| Compound | System | Theory | Remark | rms width of the whole ESR spectrum from In, Ga and H hyperfine coupling [mT] | Overall ESR hyperfine broadening from In, Ga and H nuclei (standard deviation σ, single dominant nucleus excluded) [mT] | Spin participation number divided by the number of atoms in the cell (N ≈ 170) |
|---|---|---|---|---|---|---|
| reduced-density amorphous InGaZnO4 (ρ = 5.24 g cm⁻³) | O vacancy (charge +1; the missing O was bonded to 2 Ga and 2 Zn; nearest metals Ga at 1.7 Å, Ga at 1.9 Å, Zn at 2.5 Å, Zn at 3.3 Å and Zn at 3.7 Å) | r2SCAN | not checked against measurements; a learned potential made the glass; this form is never the stable one in HSE06 | 51.2 | 31.0 | 0.049 |